We ran ωB97M-V//r²SCAN+rVV10 on the ligand transfer O* + COF2 → O-COF* + F*, which hands F to a top Si atom (originally bonded to 4 O) on amorphous SiO2 with 1.4 free OH per nm² (1.45 nm² supercell) (remark: not checked against measurements; one patch of a glass that a learned potential made; the site is in a strained three-membered ring; the surface is metastable, as it has a lower form) and found that its energy barrier from the adsorbed state is 1.38 eV, its TS energy relative to separated reactants is 1.02 eV, its reverse barrier is 3.24 eV and its effective activation energy Ea,eff (largest uphill climb from any state to a later one) is 1.38 eV.